DFT results

crystal  symmetry  system  lab value  method  remark  result
Rh4Bi4Se3S  R3  +0.8% uniaxial strain along [11-20]  -  HISS+SOC  -  calculated minimum direct band gap 1.200 eV; strain energy E_s 0.689 meV atom⁻¹; uniaxial stress σ (positive in tension) 1.359 GPa
LiSe2  P21/c  -  -  HSE06  -  density ρ 3.743 g/cm3; mean nearest-neighbour distance 2.371 Å; a-axis lattice constant 6.304 Å; unit-cell edge length b 6.536 Å; lattice constant c 9.298 Å; β (conventional cell) 130.2 deg
MoN2  P-6m2  (0001) biaxial strain, ε = -1%  -  PBEsol  -  strain energy E_s 4.145 meV atom⁻¹; ⟨σ_∥⟩ (tension positive) -6.860 GPa
ordered In0.25Al0.75P0.5As0.5  R3m  -  -  DD-PBE0  -  calculated electronic band gap 1.95 eV
ordered Mg0.25Zn0.75S0.75Te0.25  Amm2  -  -  rMS-RPBEl  -  E_form -0.78 eV/atom
NiZn2Si  I-4m2  -  -  PET-OMat-S (machine-learned potential)  -  C44 7.23 GPa; ν_VRH 0.420
Cu3Ge  Pm-3m  -  -  vdW-DF3-opt2  -  E_form 0.02 eV/atom
TaNi6Cu  P-6m2  -  -  r²SCAN+rVV10  -  D(E) averaged from about 0.2 eV below to about 0.2 eV above E_F 0.939 states/eV per atom
VAl  P2_1/m  -  -  r2SCAN  -  density ρ 4.599 g/cm3; mean nearest-neighbour distance 2.556 Å; a-axis lattice constant 2.700 Å; unit-cell edge length b 4.316 Å; lattice constant c 4.844 Å; β (conventional cell) 94.69 deg
KBiSTe  R3m  -  -  r2SCAN  -  calculated electronic band gap 1.74 eV
Cu3Si2  R-3m  -  -  WC  -  D(E) averaged from about 0.2 eV below to about 0.2 eV above E_F 0.267 states/eV per atom
ordered Sn0.2Si0.8  C2/m  -  -  PBEsol  -  atomic volume 22.5 A^3/atom
CaMgRh2O2  Fmmm  -  -  SevenNet-l3i5 (machine-learned potential)  doubtful: it relaxed to a cell whose proportions differ from the given one's by over 8%; without LO-TO splitting  top zone-centre optical mode 644 cm^-1
BaPbCdO2Cl2  Cm  cell parameters taken from SrPbCdO2Cl2  -  r2SCAN  -  mean nearest-neighbour distance 2.377 Å
PtAgCu2  Cmmm  -  -  EAM (force field)  doubtful: it relaxed to a cell whose proportions differ from the given one's by over 8%  K_0 136 GPa
Ba6ZrS8  Fm-3m  -  -  rVV10  doubtful: it includes the strain energy of another functional's geometry  E_form -2.16 eV/atom
CuInSe2  I-42m  -  CuInSe2 (I-42d): band gap 1.0 eV  HSE06  -  calculated electronic band gap 2.12 eV
BaAuO2  C2/m  -  -  PET-OMAD-S (machine-learned potential)  -  K_0 80 GPa
MgAlIn2  I-4m2  +3% (001) biaxial strain, out-of-plane dimension fixed  -  LDA  -  D(E) averaged from about 0.2 eV below to about 0.2 eV above E_F 0.403 states/eV per atom; average band velocity magnitude at E_F 12.18 10⁵ m/s; ⟨σ_∥⟩ (tension positive) 3.034 GPa
VTiSi2C4  P3m1  -  -  MACE-MPA-0 (machine-learned potential)  -  C44 48.26 GPa; ν_VRH 0.310; polycrystalline longitudinal elastic wave velocity v_l 8.393 km s⁻¹; isotropic aggregate V_S 4.403 km s⁻¹; Debye temperature derived from elastic moduli 650.8 K
In2GaP3  P3m1  (0001) biaxial strain, ε = -0.75%  -  DD-RSH-CAM  -  calculated minimum direct band gap 1.321 eV
Ga2BP3  Cmc2_1  -  -  LC-ωPBE  -  calculated minimum direct band gap 6.820 eV
InS  Fm-3m  -  -  MS-B86bl  doubtful: it includes the strain energy of another functional's geometry  structural energy difference relative to the R-3m form 188.4 meV atom⁻¹
CuInSn  R-3m  -  -  PET-OMat-S (machine-learned potential)  -  atomic volume 22.2 A^3/atom
SrRhCoP2  I-4m2  -  -  PBEsol+SOC  -  calculated electronic band gap 0.00 eV
In3N2  C2/m  -  -  HSE06+D3(BJ)  -  atomic volume 14.6 A^3/atom
orthorhombic CsSnBr3  -  -  -  HSE06  -  E_form -1.34 eV/atom
Cu5In  C2/m  (001) biaxial strain, ε = -1.5%  -  PBEsol  -  atomic volume 12.6 A^3/atom
GaAl2Sb3  Pmn21  -  -  r2SCAN  -  a-axis lattice constant 4.362 Å; unit-cell edge length b 13.09 Å; lattice constant c 6.152 Å; density ρ 4.625 g/cm3; mean nearest-neighbour distance 2.664 Å
Ni2WCu  P4/mmm  -  -  PBEsol+DMFT  -  largest persistent d-electron local moment in the paramagnet 0.053 Bohr magnetons; largest instantaneous d-shell magnetic moment 1.022 Bohr magnetons; mass enhancement m*/m 1.254
ordered HgS0.4Se0.2Te0.4  C2/m  cell parameters taken from Sn5S2SeTe2  -  PBEsol  -  lowest zone-centre optic mode frequency (negative when imaginary) -74.43 cm^-1
ScTiInAl  I4/mmm  -  -  PET-OMat-S (machine-learned potential)  without LO-TO splitting  top zone-centre optical mode 290 cm^-1